Computed values

At the GGA-PBEsol level, Mn2PtNi9 (P-3m1) shows a bulk modulus B of 208 GPa.
According to GGA-PBEsol, BAl4As4Sb (Imm2) has a bulk modulus B of 74 GPa.